Computed values

crystal & space group & theory & result \\
\hline
1T-zirconium ditelluride & - & r2SCAN+rVV10 & partial DOS of Zr 4d states at EF per eV and Zr atom 0.32; partial DOS of Te 5s states at EF per eV and Te atom 0.003; partial DOS of Te 5p states at EF per eV and Te atom 0.13 \\
tetragonal Ca₂RhAu₃Ga₄ & #115 & DFT (r2SCAN) & partial DOS of Ca 3d states at EF per eV and Ca atom 0.32; partial DOS of Rh 4d states at EF per eV and Rh atom 0.35; partial DOS of Au 5d states at EF per eV and Au atom 0.080; partial DOS of Ga 4s states at EF per eV and Ga atom 0.040; partial DOS of Ga 4p states at EF per eV and Ga atom 0.41 \\
cubic MgInF₆ & #225 & DFT (r2SCAN) & partial DOS of In 5s states at EF per eV and In atom 0.00; partial DOS of In 5p states at EF per eV and In atom 0.012; partial DOS of F 2p states at EF per eV and F atom 1.06 \\
tetragonal Mg₃Au₁₃ & #99 & DFT (r2SCAN) & partial DOS of Au 5d states at EF per eV and Au atom 0.071 \\
tetragonal CeAu₄Cd₂ & #139 & DFT (r2SCAN) & partial DOS of Ce 5d states at EF per eV and Ce atom 0.90; partial DOS of Ce 4f states at EF per eV and Ce atom 0.51; partial DOS of Au 5d states at EF per eV and Au atom 0.053; partial DOS of Cd 4d states at EF per eV and Cd atom 0.006 \\
tetragonal Ca₃Pd₂Au & #123 & DFT (r2SCAN) & partial DOS of Ca 3d states at EF per eV and Ca atom 0.30; partial DOS of Pd 4d states at EF per eV and Pd atom 0.079; partial DOS of Au 5d states at EF per eV and Au atom 0.036 \\
orthorhombic PdAu₂Bi & #59 & DFT (r2SCAN) & partial DOS of Pd 4d states at EF per eV and Pd atom 0.21; partial DOS of Au 5d states at EF per eV and Au atom 0.087; partial DOS of Bi 6s states at EF per eV and Bi atom 0.024; partial DOS of Bi 6p states at EF per eV and Bi atom 0.43 \\
tetragonal BaAu₆Al & #123 & DFT (r2SCAN) & partial DOS of Ba 5d states at EF per eV and Ba atom 0.62; partial DOS of Au 5d states at EF per eV and Au atom 0.088; partial DOS of Al 3p states at EF per eV and Al atom 0.48 \\
orthorhombic CsUTiSe₅ & #51 & r2SCAN+rVV10 & partial DOS of U 6d states at EF per eV and U atom 0.10; partial DOS of U 5f states at EF per eV and U atom 1.63; partial DOS of Ti 3d states at EF per eV and Ti atom 0.37; partial DOS of Se 4p states at EF per eV and Se atom 0.14 \\
hexagonal Mg₁₅Si & #187 & DFT (r2SCAN) & partial DOS of Si 3p states at EF per eV and Si atom 0.69 \\
tetragonal Rh₂Zn₂Ge & #127 & DFT (r2SCAN) & partial DOS of Rh 4d states at EF per eV and Rh atom 0.55; partial DOS of Zn 3d states at EF per eV and Zn atom 0.007; partial DOS of Ge 4s states at EF per eV and Ge atom 0.078; partial DOS of Ge 4p states at EF per eV and Ge atom 0.39 \\
orthorhombic FeCuZn & #57 & DFT (r2SCAN) & partial DOS of Fe 3d states at EF per eV and Fe atom 0.65; partial DOS of Cu 3d states at EF per eV and Cu atom 0.080; partial DOS of Zn 3d states at EF per eV and Zn atom 0.010 \\